Calculated properties

With r2SCAN+rVV10 with HSE06 band edges, we obtain for LuVO4(110) (I41/amd) on an YVO4(110) (I41/amd) substrate, fit 2 a VBO (LuVO4 relative to YVO4) of 0.233 eV and a CBO (LuVO4 relative to YVO4) of 0.200 eV. With r2SCAN+rVV10 with HSE06 band edges, we obtain for LiCl(100) (Fm-3m) on an AgScSe2(10-14) (P-3m1) substrate a VBO (LiCl relative to AgScSe2) of -3.59 eV and a CBO (LiCl relative to AgScSe2) of 2.95 eV. Calculations on the YMg(100) (Pm-3m)/SnSe(010) (Cmcm) interface with r2SCAN+rVV10 with HSE06 band edges (remark: this method failed a lab check: a barrier's change between two metals on one substrate) yield a Φ_Bn of -0.110 eV and a Φ_Bp of 0.599 eV. Calculations on W2Be [I4/mcm] with r²SCAN yield a V/N of 13 Å³ per atom.